{"compound": "Zr8TaW", "space_group": "P-1", "method": "vdW-DF3-opt1", "volume [Å³/atom]": 21.1}